Within r2SCAN meta-GGA, Cu2InAlSeS3 (space group P1, No. 1) is found to have an elastic constant C24 of -0.5 GPa, an elastic constant C25 of 0.3 GPa, an elastic constant C26 of 1.0 GPa, an elastic constant C34 of -0.5 GPa, an elastic constant C35 of -0.8 GPa and an elastic constant C36 of 0.0 GPa.
Within r2SCAN meta-GGA, La2Au3SnGe4 (space group P-4m2, No. 115) is found to have a ΔH_f of -0.52 eV atom⁻¹.
Ba3SnNb2O9 (space group P-3m1, No. 164) was studied in r2SCAN meta-GGA, where its K_0 equals 104 GPa.
Recoil-free γ-ray resonance absorption by tin-119 in Bi2MgSnO6 (space group P2_1/c, No. 14) was studied in r2SCAN meta-GGA, where its Sn IS vs. CaSnO3 or SnO2 equals 0.15 mm/s, its electric quadrupole splitting at the tin nucleus equals -0.14 mm/s, its V_zz at the Sn nucleus equals 1.56 ×10²¹ V/m² and its Sn quadrupolar asymmetry parameter η_Q equals 0.86.